Computed values

formula; symmetry; case; theory; calculated band gap [eV]
orthorhombic SbO2At; Cmcm; (001) in-plane biaxial strain of -1%; optB86b-vdW; 0.0